formula & symmetry & functional & ρ [g/cc] & cohesive energy per atom [eV atom⁻¹] & N(E$_{F}$) [per eV per atom] \\
\hline
GdAg$_{3}$ & I4/mmm, #139 & r2SCAN & 9.70 & 3.32 & 0.52 \\